First-principles data

## BiAlO3 in R-3c
HSE06+BSE results
index of refraction n at a wavelength of 589 nm accounting for electron-hole attraction: 2.736

## CaZn₂O₃ in Pmmn, No. 59
HSE06+BSE results
index of refraction n at a wavelength of 589 nm accounting for electron-hole attraction: 2.115

## SnO2 in Fd-3m
HSE06+BSE results
index of refraction n at a wavelength of 589 nm accounting for electron-hole attraction: 1.925
measured: SnO2 (tetragonal, P42/mnm): refractive index 1.997 (293 K)

## ordered Ga₂.₅Al₀.₅BN₄ in P3m1, No. 156, P = 3 GPa
HSE06+BSE results
index of refraction n at a wavelength of 589 nm accounting for electron-hole attraction: 2.329

## ZrO2 in P42/nmc, +0.75% shear strain between [001] and [110]
HSE06+BSE results
index of refraction n at a wavelength of 589 nm accounting for electron-hole attraction: 2.352
measured: ZrO2 (tetragonal, P42/nmc): refractive index 2.05 (film, visible region, approximate)

## cubic CaSiO₃ perovskite in Pm3̄m, No. 221, uniaxially strained by -1.5% along [001]
HSE06+BSE results
index of refraction n at a wavelength of 589 nm accounting for electron-hole attraction: 1.945
measured: unstrained CaSiO3 (β, wollastonite, P-1): refractive index 1.61

## Mg₆GeO₈ in Fm3̄m, No. 225, (001) in-plane biaxial strain of +1.6%, no out-of-plane cell relaxation
HSE06+BSE results
index of refraction n at a wavelength of 589 nm accounting for electron-hole attraction: 1.831

## Pb₂ScTaO₆ in Pmm2, No. 25, at the lattice parameters of Pb₂FeTaO₆
G0W0+BSE results
index of refraction n at a wavelength of 589 nm accounting for electron-hole attraction: 2.646
measured: unstrained Pb2ScTaO6 (perovskite): refractive index 2.443 (single crystal, at 700 nm, prism critical angle)

## Ba₃PbO₄ in Cmmm, No. 65
HSE06+BSE results
index of refraction n at a wavelength of 589 nm accounting for electron-hole attraction: 2.462

## AsH₄Br in P4/nmm, No. 129, at the lattice parameters of PH₄Br
HSE06+BSE results
index of refraction n at a wavelength of 589 nm accounting for electron-hole attraction: 2.233

## ordered MgSn₀.₅Si₀.₅N₂ in I4̄, No. 82
G0W0+BSE results
index of refraction n at a wavelength of 589 nm accounting for electron-hole attraction: 2.278

## CdCN₂ in R3̄m, No. 166
HSE06+BSE results
index of refraction n at a wavelength of 589 nm accounting for electron-hole attraction: 2.150

## CdGeTeO₆ in P312, No. 149
HSE06+BSE results
index of refraction n at a wavelength of 589 nm accounting for electron-hole attraction: 1.984

## Y₂ScAlO₆ in C2/m, No. 12
HSE06+BSE results
index of refraction n at a wavelength of 589 nm accounting for electron-hole attraction: 2.083

## K2NaTa3O9 in P-3m1, -2.4% biaxial strain in the (0001) plane
HSE06+BSE results
index of refraction n at a wavelength of 589 nm accounting for electron-hole attraction: 2.324

## Li₂MgSiS₄ in I4̄, No. 82, +2% equibiaxial strain in (001)
HSE06+BSE results
index of refraction n at a wavelength of 589 nm accounting for electron-hole attraction: 2.255

## Pb₂YNbO₆ in C2/m, No. 12
HSE06+BSE results
index of refraction n at a wavelength of 589 nm accounting for electron-hole attraction: 2.618

## LaAgTiO₄ in P4/nmm, No. 129, P = 12 GPa
HSE06+BSE results
index of refraction n at a wavelength of 589 nm accounting for electron-hole attraction: 2.293

## CuCNS in P6₃mc, No. 186, +3.38% [0001]/[112̄0] shear strain
HSE06+BSE results
index of refraction n at a wavelength of 589 nm accounting for electron-hole attraction: 2.319

## ordered CdAlSi₀.₅Ge₀.₅O₄F in C2, No. 5
HSE06+BSE results
index of refraction n at a wavelength of 589 nm accounting for electron-hole attraction: 1.862

## Ba₂Y₂O₅ in P4/mmm, No. 123
HSE06+BSE results
index of refraction n at a wavelength of 589 nm accounting for electron-hole attraction: 2.064

## Pb₂AlNbO₆ in Fm3̄m, No. 225, +2.4% strain along [110], no Poisson relaxation
HSE06+BSE results
index of refraction n at a wavelength of 589 nm accounting for electron-hole attraction: 2.634

## CsCl-type CsBr in Pm-3m, -1.6% biaxial strain in the (110) plane
G0W0+BSE results
index of refraction n at a wavelength of 589 nm accounting for electron-hole attraction: 1.778
measured: unstrained CsBr (Pm-3m): refractive index 1.67 (infrared optical material)

## BaLiSeF in P4/nmm, No. 129
HSE06+BSE results
index of refraction n at a wavelength of 589 nm accounting for electron-hole attraction: 2.243

## kyanite (Al₂SiO₅), uniaxially strained by +3% along [010]
G0W0+BSE results
index of refraction n at a wavelength of 589 nm accounting for electron-hole attraction: 1.697
measured: unstrained Al2SiO5 (kyanite, P-1): refractive index 1.72 (at 589 nm, mineral)

## GaS in Pnnm, No. 58, starting from orthorhombic Pnnm
HSE06+BSE results
index of refraction n at a wavelength of 589 nm accounting for electron-hole attraction: 3.172
measured: GaS (P63/mmc): refractive index 2.715 (at 633 nm)

## Tl₂Ti₂O₇ in C2/m, No. 12
HSE06+BSE results
index of refraction n at a wavelength of 589 nm accounting for electron-hole attraction: 2.361

## CsCl-type MgO, P = 8 GPa
HSE06+BSE results
index of refraction n at a wavelength of 589 nm accounting for electron-hole attraction: 1.930
measured: MgO (Fm-3m) at ambient pressure: refractive index 1.71 (at about 1-5 um)

## ScBiO₃ in Cc, No. 9, uniaxially strained by +1.5% along [001]
HSE06+BSE results
index of refraction n at a wavelength of 589 nm accounting for electron-hole attraction: 2.548

## YTaN2O in P21/c
HSE06+BSE results
index of refraction n at a wavelength of 589 nm accounting for electron-hole attraction: 3.095

## MgSc₂SiO₆ in P6̄m2, No. 187
HSE06+BSE results
index of refraction n at a wavelength of 589 nm accounting for electron-hole attraction: 2.010

## SiN2 in Pa-3, -2.4% biaxial strain in the (001) plane
HSE06+BSE results
index of refraction n at a wavelength of 589 nm accounting for electron-hole attraction: 2.281